Computed values

We ran PET-OMAD-S (machine-learned potential) on Au2Ag3Pd3In2 (No. 6) (ordering with Pm symmetry, 29% of pairs unlike) and found that its energy difference ΔE with respect to the Pm arrangement having 67% dissimilar-atom pairs is 8.994 meV per atom.